First-principles data

the gas-phase dissociative ionization e⁻ + AlF3(CO) → AlF3⁺ + CO + 2 e⁻
functional: B2GP-PLYP-D3(BJ)//ωB97X-D3(BJ)
remark: not checked against measurements
thermochemical onset at 0 K: 15.00 eV

the gas-phase dissociative ionization e⁻ + Cu(acac)(OH2) → Cu(OH2)⁺ + acac + 2 e⁻, acac: acetylacetonato
functional: ωB97M-V//ωB97X-D3(BJ)
remark: not checked against measurements
thermochemical onset at 0 K: 10.03 eV

gas-phase dissociative electron attachment e⁻ + SiCpF3 → SiCpF2⁻ (rearranged) + F
functional: r2SCAN-D4//ωB97X-D3(BJ)
remark: not checked against measurements
thermochemical onset at 0 K: 4.75 eV

gas-phase dissociative ionization e⁻ + GeMeCl2 → GeMeCl + Cl⁺ + 2 e⁻
functional: r2SCAN-D4//ωB97X-D3(BJ)
remark: not checked against measurements
thermochemical onset at 0 K: 15.86 eV

gas-phase electron-impact dissociative ionization Al(OSiH3) + e⁻ → Al⁺ + SiH3O + 2e⁻
functional: ωB97M-V//ωB97X-D3(BJ)
remark: not checked against measurements
thermochemical onset at 0 K: 11.62 eV

gas-phase dissociative electron attachment e⁻ + SiMe2F(NHSiMe3) → SiMe2(NHSiMe3)⁻ + F
functional: ωB97M-V//ωB97X-D3(BJ)
remark: not checked against measurements
thermochemical onset at 0 K: 5.92 eV

the gas-phase dissociative electron attachment e⁻ + Si(O)MeCl → SiOCl⁻ + CH3
functional: CCSD(T)//ωB97X-D3(BJ)
remark: not checked against measurements
thermochemical onset at 0 K: 0.48 eV

electron-induced dipolar dissociation of gaseous GaHBr2 into Br⁻ and GaHBr⁺
functional: PBE0-D3(BJ)//ωB97X-D3(BJ)
remark: not checked against measurements
thermochemical onset at 0 K: 7.86 eV

gas-phase electron–HCS collision process yielding the CH⁺ fragment ion, a neutral S atom and 2 free electrons
functional: r2SCAN-D4//ωB97X-D3(BJ)
remark: not checked against measurements
thermochemical onset at 0 K: 17.24 eV

gas-phase ion-pair formation e⁻ + TaEtCl4 → TaEtCl3⁺ (rearranged) + Cl⁻ + e⁻
functional: PBE0-D3(BJ)//ωB97X-D3(BJ)
remark: not checked against measurements
thermochemical onset at 0 K: 6.96 eV

the gas-phase dissociative electron attachment e⁻ + WF6(NHMe2) → WF6⁻ + HNMe2
functional: r2SCAN-D4//ωB97X-D3(BJ)
remark: not checked against measurements
thermochemical onset at 0 K: -1.99 eV

gas-phase ion-pair formation e⁻ + tBu-amd → CH3CNC(CH3)3⁺ + NtBu⁻ + e⁻, parent molecule: the neutral radical of the N,N'-di-tert-butylacetamidinato ligand
functional: ωB97M-V//ωB97X-D3(BJ)
remark: not checked against measurements
thermochemical onset at 0 K: 8.14 eV